Calculated properties

Formula; Case; Method; Remark; Result
WZ InAs; arsenic-on-indium antisite; HSE06; further charges may be stable; "charge-state transition level (1+/2+) referenced to the VBM 0.26 eV; charge-state transition level (1+/2+) under the CBM 0.21 eV"
Cu2O(110) (Pn-3m) on top of TlBiS2(10-14) (R-3m); -; r²SCAN+rVV10; -; work of separation 1.22 J/m²